Computed values

With LDA+SOC, we obtain for LiBeP (P-6m2, hexagonal) a density of states within about 0.2 eV of the Fermi level of 0.181 states/eV per atom and a mean Fermi velocity of 12.02 10⁵ m/s.
With hybrid DFT (HSE06), we obtain for Sn₄O (Pm-3m, cubic) a calculated band gap of 0.00 eV.
With PET-MAD-S 1.6 (machine-learned potential), we obtain for AuLiCuPSe₄ (I-4, tetragonal) (+0.5% uniaxial strain along [001]) a volume of 22.2 Å³/atom.
Calculations on LaLuIr₄B₄N₂ (Cmmm, orthorhombic) with DFT (r2SCAN) (remark: doubtful: the cell and its end members may not have kept one structure) yield an energy of mixing from LaIr2B2N and LuIr2B2N in the I4/mmm structure of 7.548 meV/atom.